Within rev-vdW-DF2, AlTi₄ in Imma is found to have a density of states within about 0.2 eV of the Fermi level of 1.259 states/eV per atom.
Within r²SCAN, RuMoGe in P6̄m2 is found to have a density of states within about 0.2 eV of the Fermi level of 0.361 states/eV per atom and a mean Fermi velocity of 5.336 10⁵ m/s.
Within HSE, the (110) surface of BaY2Ag3 in P4/mmm (5.2 Å film) (remark: doubtful) is found to have a density of states within about 0.2 eV of the Fermi level of 0.814 states/eV per atom.
Within LDA, a (010) slab of Pd₂PtLa₂ in Immm (film 13.3 angstroms in thickness) is found to have a density of states within about 0.2 eV of the Fermi level of 0.754 states/eV per atom.
Within r²SCAN, a (101) slab of ScBaAs in P4/nmm (film 4.0 angstroms in thickness) is found to have a density of states within about 0.2 eV of the Fermi level of 1.567 states/eV per atom.
A (101) slab of VCs₂Cl₄Br₂ in I4/mmm (film 11.9 angstroms in thickness) was studied in GGA-PBEsol, where its density of states within about 0.2 eV of the Fermi level equals 0.826 states/eV per atom, its spin polarisation near the Fermi level equals 100 % and its largest spin moment on one atom equals 0.972 μB.
Nb₇Ti in I4/mmm was studied in GGA-PBEsol, where its density of states within about 0.2 eV of the Fermi level equals 1.629 states/eV per atom, its shear modulus (Hill average) equals 26.57 GPa, its Young's modulus (Hill average) equals 75.82 GPa, its elastic constant C11 equals 210.0 GPa, its elastic constant C12 equals 173.4 GPa and its elastic constant C13 equals 135.2 GPa.
A (110) thin film of Sn₂Ca₂AsP (around 12 angstroms thick, outermost calcium swapped out for strontium) was studied in HSE, where its density of states within about 0.2 eV of the Fermi level equals 0.225 states/eV per atom.
Cu₅Ta in P4/mmm was studied in optPBE-vdW, where its density of states within about 0.2 eV of the Fermi level equals 0.501 states/eV per atom.
A (101̄1) slab of Sr₄S₃ in R3̄m (film 3.6 angstroms in thickness) was studied in GGA-PBEsol, where its density of states within about 0.2 eV of the Fermi level equals 0.450 states/eV per atom.
Within optPBE-vdW, a (001) slab of CrNb₄N₅ in I4/m (film 8.6 angstroms in thickness) is found to have a density of states within about 0.2 eV of the Fermi level of 0.421 states/eV per atom, a spin polarisation near the Fermi level of 12.93 % and a largest spin moment on one atom of 3.159 μB.
The (111) surface of ZrCd3 in Pm-3m (10.0 Å film) was studied in HSE (remark: doubtful), where its density of states within about 0.2 eV of the Fermi level equals 0.621 states/eV per atom.
The (110) surface of VRh4Pt4 in I4/mmm (11.5 Å film) was studied in HISS, where its density of states within about 0.2 eV of the Fermi level equals 0.580 states/eV per atom.
Within GGA-PBEsol, a (010) slab of Cu₇Co in P2₁/m (film 5.0 angstroms in thickness) is found to have a density of states within about 0.2 eV of the Fermi level of 0.671 states/eV per atom.
Within r²SCAN, a (110) slab of ordered Zr₀.₇₅Ti₀.₂₅Rh in P4/mmm (film 4.4 angstroms in thickness) (remark: doubtful) is found to have a density of states within about 0.2 eV of the Fermi level of 0.805 states/eV per atom.
Within HSE, CuHfSc in P4/nmm is found to have a density of states within about 0.2 eV of the Fermi level of 0.704 states/eV per atom.